DFT results

At the scalar-relativistic PBE0 level, an isolated pair of neutral P and Au atoms (lowest electronic state found, relative to the separate atoms) (remark: not checked against measurements) shows an interaction energy (1.2 Å apart) of 49.80 eV, an interaction energy (1.3 Å apart) of 30.58 eV, an interaction energy (1.4 Å apart) of 18.27 eV, an interaction energy (1.5 Å apart) of 10.30 eV, an interaction energy (1.6 Å apart) of 5.147 eV and an interaction energy (1.8 Å apart) of -0.204 eV.